Simulation summary

Compound, Space group, System, Theory, Remark, E_surf [J m-2]
(101) DyScS₃ surface, Pnma, -, r²SCAN+rVV10, -, 1.0
(100) LuAuAl₂ surface, P4/mmm, -, PBEsol, perhaps lowered by a distortion, 1.3
(110) CuGaSi₂P₄ surface, I4̄2m, -, r²SCAN+rVV10, may be polar, 1.2
(0001) PtTiS₄ surface, P3m1, -, r²SCAN+rVV10, -, 0.2
(201̄) NiCu₁₆ZnGe₆ surface, Pm, without spin polarization, r²SCAN, perhaps lowered by a distortion, 1.1
(112̄0) CuBe₃AlO₅ surface, P6₃mc, -, PBEsol, -, 1.5
(0001) KZr₂O₃ surface, P6₃/mmc, -, r²SCAN, -, 0.1
(101̄1) HfTi₂SbN₂ surface, P6₃/mmc, -, PBEsol, -, 1.4
(110) Sc₅Se₆S₂ surface, P4₃32, -, r²SCAN+rVV10, -, 0.7
(101̄2) hexagonal tungsten disilicide surface, -, -, r²SCAN, -, 2.0
(201) Li₂In₂GeSe₆ surface, Cc, -, r²SCAN+rVV10, -, 0.5
NiIn8Se6, Pnnm, "(100) surface, no spin", r²SCAN+rVV10, -, 0.5
(101̄) SrRu₃O₆ surface, C2/m, -, r²SCAN, -, 1.1
(112̄3) Pt₂Ge surface, P6₃/mmc, -, r²SCAN, -, 1.3
(210) BeThO₃ surface, Pm3̄m, -, r²SCAN, -, 0.6
Sr3Fe2TiO8, P4/mmm, (201) surface, r²SCAN+U, -, 1.1
(111) pyrochlore yttrium zirconate surface, -, -, r²SCAN, may be polar, 1.5
(101) Ni(HNO₃)(NO₃)₂ surface, Pc, -, r²SCAN+U+rVV10, -, 0.3
FePd6, C2/m, (201) surface, r²SCAN, -, 1.8
Mg6AgGa3, P21/m, (010) surface, r²SCAN, -, 0.6
(101) MoOsB₂ surface, Imm2, -, PBEsol, -, 3.0
(110) NaBaGeTaO₆ surface, F4̄3m, -, r²SCAN, -, 1.1
(11̄0) La₇BiAuTa₇O₃₂ surface, P1, -, r²SCAN, may be polar, 1.2
(110) FeBe surface, P4/mmm, -, r²SCAN, -, 2.6
(215) V₃Tc₂ surface, I4/mmm, -, r²SCAN, -, 3.4
(001) Li₂V₄O₁₁ surface, C2/m, different surface termination, r²SCAN+U+rVV10, perhaps lowered by a distortion, 0.6
(0001) WTeSe surface, R3m, -, r²SCAN+rVV10, -, 0.2
(112̄1) Zn₂GeTe₄ surface, P3̄m1, -, r²SCAN+rVV10, -, 0.2
magnesium zirconate (MgZrO₃), R3̄, (202̄5) surface plane, r²SCAN, -, 1.3
(0001) Ti₄Ir₂B₃C₂ surface, P3̄m1, -, r²SCAN, -, 2.1
(0001) Ir₃CuGa₆ surface, P3m1, -, r²SCAN, -, 1.3
(201̄) Sc₃C₂ surface, C2/m, -, r²SCAN, -, 1.2